beryllium-doped tetragonal HfO2 (space group P42/nmc) with Be on 9.38% of its cation sites and compensating vacancies on 4.69% of its O sites, no applied stress, one SQS realization with cell contents Hf29Be3O61 by DFT (PBEsol) (remark: not checked against measurements; the tetragonal cell is distorted, and is tetragonal only on average) -> shortest edge of the pseudocubic cell 5.043 Å, middle edge of the pseudocubic cell 5.058 Å, longest edge of the pseudocubic cell 5.162 Å
calcium-doped tetragonal Hf0.5Zr0.5O2 (space group P42/nmc) with Ca on 3.12% of its cation sites and compensating vacancies on 1.56% of its O sites, εxx = εyy = -1% referred to the polar phase's (111) plane, this phase's own lowest-energy orientation, one SQS realization, Zr16Hf15CaO63 by r2SCAN+rVV10 (remark: not checked against measurements; the tetragonal cell is distorted, and is tetragonal only on average) -> shortest edge of the pseudocubic cell 5.090 Å, middle edge of the pseudocubic cell 5.100 Å, longest edge of the pseudocubic cell 5.161 Å
12.5 cat.% La-doped tetragonal (P42/nmc) ZrO2 with charge-compensating vacancies on 3.12% of the oxygen sites and the dopants filling consecutive cation planes perpendicular to the c axis of the polar phase, Zr28La4O62 supercell, zero stress by hybrid DFT (HSE06) (remark: not checked against measurements; the tetragonal cell is distorted, and is tetragonal only on average) -> shortest edge of the pseudocubic cell 5.147 Å, middle edge of the pseudocubic cell 5.199 Å, longest edge of the pseudocubic cell 5.207 Å
ZrO2 (T phase, P42/nmc symmetry), pinned to the (101) surface mesh of the polar phase at +3% biaxial strain, own lowest-energy film orientation by DFT (r2SCAN) (remark: not checked against measurements; the tetragonal cell is distorted, and is tetragonal only on average) -> shortest edge of the pseudocubic cell 5.081 Å, middle edge of the pseudocubic cell 5.224 Å, longest edge of the pseudocubic cell 5.254 Å
Te-doped t-HfO2 (P42/nmc, 6.25% Te on cation sites), no applied stress, one SQS realization with cell contents Hf30Te2O64 by DFT (PBEsol) (remark: not checked against measurements; the tetragonal cell is distorted, and is tetragonal only on average) -> shortest edge of the pseudocubic cell 5.078 Å, middle edge of the pseudocubic cell 5.086 Å, longest edge of the pseudocubic cell 5.193 Å
polar o-HfO2 with 3.12% of the cations replaced by Ba and 1.56% of the O sites left vacant as compensation, εxx = εyy = -1% referred to the polar phase's (001) plane, this phase's own lowest-energy orientation, one SQS realization, Hf31BaO63 by r2SCAN+rVV10 (remark: not checked against measurements) -> shortest edge of the pseudocubic cell 4.969 Å, middle edge of the pseudocubic cell 5.103 Å, longest edge of the pseudocubic cell 5.200 Å
tetragonal (P42/nmc) ZrO2 co-doped with 6.25 at.% La and 3.12 at.% Mo (cation basis), no applied stress, one SQS realization with cell contents Zr29La2MoO64 by DFT (r2SCAN) (remark: not checked against measurements) -> shortest edge of the pseudocubic cell 5.129 Å, middle edge of the pseudocubic cell 5.154 Å, longest edge of the pseudocubic cell 5.244 Å
antipolar Pbca phase of Hf0.5Zr0.5O2 with Mg substituted on 3.12% of the cation sites and 1.56% of the O sites vacant for charge compensation, no applied stress, one SQS realization with cell contents Zr16Hf15MgO63 by DFT-LDA (remark: not checked against measurements) -> shortest edge of the pseudocubic cell 4.966 Å, middle edge of the pseudocubic cell 5.028 Å, longest edge of the pseudocubic cell 5.186 Å
antipolar Pbca phase of ZrO2 with Sc substituted on 6.25% of the cation sites and 1.56% of the O sites vacant for charge compensation, εxx = εyy = -3% referred to the polar phase's (111) plane, this phase's own lowest-energy orientation, one SQS realization, Zr30Sc2O63 by DFT (PBEsol) (remark: not checked against measurements) -> shortest edge of the pseudocubic cell 4.980 Å, middle edge of the pseudocubic cell 5.029 Å, longest edge of the pseudocubic cell 5.179 Å
polar orthorhombic (Pca21) HfO2 with Ti on 6.25% of the cation sites, εxx = εyy = -1% referred to the polar phase's (001) plane, this phase's own lowest-energy orientation, one SQS realization, Hf30Ti2O64 by r2SCAN+rVV10 (remark: not checked against measurements) -> shortest edge of the pseudocubic cell 4.949 Å, middle edge of the pseudocubic cell 5.060 Å, longest edge of the pseudocubic cell 5.170 Å
monoclinic (P21/c) ZrO2 with Ge on 3.12% of the cation sites and Ti on 3.12% of the cation sites, stress-free, one quasi-random Zr30GeTiO64 cell by DFT-LDA (remark: not checked against measurements) -> shortest edge of the pseudocubic cell 5.069 Å, middle edge of the pseudocubic cell 5.148 Å, longest edge of the pseudocubic cell 5.245 Å
lead-doped tetragonal Hf0.5Zr0.5O2 (space group P42/nmc) with Pb on 6.25% of its cation sites and compensating vacancies on 3.12% of its O sites, no applied stress, one SQS realization with cell contents Hf15Zr15Pb2O62 by DFT-LDA (remark: not checked against measurements; the tetragonal cell is distorted, and is tetragonal only on average) -> shortest edge of the pseudocubic cell 5.068 Å, middle edge of the pseudocubic cell 5.075 Å, longest edge of the pseudocubic cell 5.121 Å